Simulation summary

Compound, Case, Functional, Remark, Smallest of the three pseudocubic lattice parameters [Å], Second-longest pseudocubic lattice parameter [Å], Pseudocubic long-axis length [Å]
tetragonal P42/nmc HfO2 with La substituting 6.25% of the cation sites and charge-compensating vacancies on 1.56% of the O sites, "in-plane cell vectors of the polar phase's (001) plane scaled by -3% biaxial strain, own orientation of lowest energy, one special quasi-random Hf30La2O63 cell", LDA, "not checked against measurements; the tetragonal cell is distorted, and is tetragonal only on average", 4.853, 5.055, 5.159
"Ba-substituted Pbca HfO2 (antipolar orthorhombic), Ba/(all cations) = 3.12%, compensating O vacancy site fraction = 1.56%", "in-plane cell vectors of the polar phase's (111) plane scaled by -3% biaxial strain, own orientation of lowest energy, one special quasi-random Hf31BaO63 cell", PBEsol, not checked against measurements, 4.950, 5.031, 5.180
tetragonal P42/nmc Hf0.5Zr0.5O2 with Al substituting 6.25% of the cation sites and charge-compensating vacancies on 1.56% of the O sites, "in-plane cell vectors of the polar phase's (111) plane scaled by -3% biaxial strain, own orientation of lowest energy, one special quasi-random Hf15Zr15Al2O63 cell", PBEsol, "not checked against measurements; the tetragonal cell is distorted, and is tetragonal only on average", 5.062, 5.077, 5.260
Lu/Ta co-doped orthorhombic Pbcn Hf0.5Zr0.5O2 with 12.5% Lu and 12.5% Ta on the cation sites, "relaxed lattice parameters and positions (zero stress), one Hf12Zr12Lu4Ta4O64 SQS, no configurational averaging", r²SCAN, not checked against measurements, 4.941, 5.237, 5.748
"Hf0.5Zr0.5O2:La (Pca2₁, 6.25% cation-site substitution, 1.56% of O sites vacant for charge balance)", "in-plane cell vectors of the polar phase's (111) plane scaled by +3% biaxial strain, own orientation of lowest energy, one special quasi-random Hf15Zr15La2O63 cell", PBEsol, not checked against measurements, 5.130, 5.144, 5.332
"tetragonal (P42/nmc) HfO2 with Sc on 6.25% of the cation sites, compensating vacancies on 1.56% of the O sites and uncompensated vacancies on 1.56% of the O sites", "stress-free, one quasi-random Hf30Sc2O62 cell", r²SCAN, "not checked against measurements; the tetragonal cell is distorted, and is tetragonal only on average", 5.061, 5.094, 5.171
"tetragonal (P42/nmc) HfO2 with Al on 12.5% of the cation sites and compensating vacancies on 3.12% of the O sites, with the dopants filling adjacent cation planes in turn, normal to the polar phase's c axis", "stress-free, Hf28Al4O62 cell", PBEsol, "not checked against measurements; the tetragonal cell is distorted, and is tetragonal only on average", 5.016, 5.059, 5.183
"6.25% Si-substituted monoclinic ZrO2, P21/c, with dopant layers occupying successive neighbouring cation planes perpendicular to c of the polar phase", "Zr30Si2O64 periodic cell, no epitaxial constraint, relaxed lattice", PBEsol, not checked against measurements; the monoclinic phase is strongly distorted, 5.109, 5.165, 5.347
"monoclinic HfO2, space group P21/c, with Ti substituted on 6.25% of the cation sublattice", "in-plane cell vectors of the polar phase's (111) plane scaled by +2% biaxial strain, own orientation of lowest energy, one special quasi-random Hf30Ti2O64 cell", r2SCAN+rVV10, not checked against measurements, 4.915, 5.085, 5.281
"monoclinic HfO2, space group P21/c, doped with erbium (6.25% of cation sites) and containing 1.56% compensating oxygen vacancies", "in-plane cell vectors of the polar phase's (111) plane scaled by -2% biaxial strain, own orientation of lowest energy, one special quasi-random Hf30Er2O63 cell", r2SCAN+rVV10, not checked against measurements; the monoclinic phase is strongly distorted, 5.057, 5.137, 5.314
tetragonal P42/nmc ZrO2 with N occupying 3.12% of anion sites and compensating V_O on 1.56% of O sites, "epitaxially matched to polar-phase (001) at 0% in-plane biaxial strain, oriented to minimize its own energy, Zr32O61N2 cell", PBEsol, not checked against measurements, 5.054, 5.066, 5.252
monoclinic P21/c phase of HfO2 with 3.12% uncompensated vacancies on the O sublattice, "epitaxially matched to polar-phase (111) at 0% in-plane biaxial strain, oriented to minimize its own energy, Hf32O62 cell", r²SCAN, not checked against measurements; the monoclinic phase is strongly distorted, 5.060, 5.174, 5.387
"(Ca, Ta) co-doped monoclinic ZrO2 (P21/c) with 3.12% Ca and 6.25% Ta on the cation sites", "relaxed lattice parameters and positions (zero stress), one Zr29Ta2CaO64 SQS, no configurational averaging", LDA, not checked against measurements, 5.080, 5.179, 5.233
tetragonal (P42/nmc) HfO2 with Y on 12.5% of the cation sites and Ta on 12.5% of the cation sites, "stress-free, one quasi-random Hf24Y4Ta4O64 cell", HSE06, "not checked against measurements; the tetragonal cell is distorted, and is tetragonal only on average", 5.093, 5.106, 5.181
antipolar orthorhombic (Pbca) HfO2 with Dy on 18.8% of the cation sites and compensating vacancies on 4.69% of the O sites, "stress-free, one quasi-random Hf26Dy6O61 cell", r2SCAN+rVV10, not checked against measurements; a more distorted form of the stress-free antipolar phase is lower, 5.074, 5.123, 5.247
tetragonal (P42/nmc) HfO2 with Al on 6.25% of the cation sites and Nb on 6.25% of the cation sites, "stress-free, one quasi-random Hf28Al2Nb2O64 cell", PBEsol, "not checked against measurements; the tetragonal cell is distorted, and is tetragonal only on average", 5.031, 5.071, 5.219
tetragonal polymorph of ZrO2 (P42/nmc) with titanium replacing 6.25% of the host cations, "relaxed lattice parameters and positions (zero stress), one Zr30Ti2O64 SQS, no configurational averaging", HSE06, not checked against measurements, 5.066, 5.068, 5.216
"antipolar Pbca phase of ZrO2 with 6.25% of the cations replaced by Y, another 6.25% by Gd and 3.12% of the O atoms removed for charge compensation", "relaxed lattice parameters and positions (zero stress), one Zr28Y2Gd2O62 SQS, no configurational averaging", r²SCAN, not checked against measurements, 5.112, 5.160, 5.259
monoclinic (P21/c) Hf0.5Zr0.5O2, "stress-free, one quasi-random Hf16Zr16O64 cell", LDA, -, 5.067, 5.161, 5.228
polar orthorhombic (Pca21) ZrO2 with Sr on 3.12% of the cation sites and compensating vacancies on 1.56% of the O sites, "clamped to the polar phase's (111) plane at -3% biaxial strain, in its own lowest orientation, one quasi-random Zr31SrO63 cell", r2SCAN+rVV10, not checked against measurements, 5.026, 5.044, 5.216
"Sr-substituted Pbca HfO2 (antipolar orthorhombic), Sr/(all cations) = 3.12%, compensating O vacancy site fraction = 1.56%", "in-plane cell vectors of the polar phase's (001) plane scaled by +1% biaxial strain, own orientation of lowest energy, one special quasi-random Hf31SrO63 cell", PBEsol, not checked against measurements, 4.973, 5.073, 5.292
"monoclinic Hf0.5Zr0.5O2, space group P21/c, doped with gallium (18.8% of cation sites) and containing 4.69% compensating oxygen vacancies", "relaxed lattice parameters and positions (zero stress), one Hf13Zr13Ga6O61 SQS, no configurational averaging", HSE06, not checked against measurements, 5.118, 5.122, 5.303
monoclinic (P21/c) ZrO2 with Al on 6.25% and Gd on 6.25% of cation sites and compensating vacancies on 3.12% of O sites, "relaxed lattice parameters and positions (zero stress), one Zr28Al2Gd2O62 SQS, no configurational averaging", r2SCAN+rVV10, not checked against measurements, 5.133, 5.212, 5.302
"Ni-substituted Pbca HfO2 (antipolar orthorhombic), Ni/(all cations) = 3.12%, compensating O vacancy site fraction = 1.56%", "relaxed lattice parameters and positions (zero stress), one Hf31NiO63 SQS, no configurational averaging", LDA, not checked against measurements, 4.944, 5.012, 5.171